{"formula": "underdense amorphous InGaZnO4 of density 5.53 g/cm³", "case": "In atom (neighbours O at 2.11, 2.14, 2.18 and 2.24 Å; H at 1.85 Å; nearest metal Zn at 2.82 Å; 1.85 Å from the defect) at an O vacancy holding one H (charge 0; as H on metal; the missing O was bonded to 2 In and 1 Ga; nearest metals In at 1.7 Å, In at 2.1 Å, Ga at 2.9 Å, Zn at 3.0 Å and Ga at 3.1 Å)", "xc": "HSE06 on r²SCAN geometries", "remark": "a learned potential made the glass; it may ionize in a larger cell; this form is never the stable one in HSE06", "s-channel spin population in the atom's projector augmented-wave sphere [electrons]": 0.002, "p contribution to the atom's net spin in its projector augmented-wave (PAW) sphere [electrons]": 0.022, "d component of the site-projected spin magnetisation (PAW sphere) [electrons]": 0.013}